crystal & space group & case & functional & remark & substitutional energy [eV] \\
\hline
TaMoS$_{2}$Se$_{2}$ & P3m1 & substitutional P on the Se site (site 1 of 4), substituted fraction x = 1/12 & LDA & doubtful: it includes the strain energy of another functional's geometry & 1.34 \\